Q: What does DFT-r2SCAN give for Mn substituting for Co at the coincidence interface of B20 CoSi(001) with Ti-terminated TiN(111) (A = 1.15 nm² per solute, coincidence lattice of 6:15 surface meshes, azimuthal rotation 0°, TiN strained by 1.5% and -2.4%) (remark: not checked against measurements; an idealized interface, with no sites tried inside the TiN; r2SCAN probably overstates its magnetism; the host has moments that may be an artifact; the interface was relaxed in a higher electronic state; the conductor would break within itself first)?
A: The ΔEFS of a substitutional solute, bulk CoSi site to CoSi fracture surface (negative if bound) is -0.38 eV.